Q: What does GGA-PBE give for a nanosheet of W2MoTe2SSe3?
A: The ΔE_mix vs. isostructural 2D W2MoS3Se3 and 2D W2MoTe3Se3 is 3.329 meV atom⁻¹.

Task: estimate the PBE+rVV10L result for a nanosheet of W2MoTeS2Se3 (remark: doubtful: it includes the strain energy of another functional's geometry).
Answer: ΔE_mix vs. isostructural 2D W2MoS3Se3 and 2D W2MoTe3Se3 8.674 meV atom⁻¹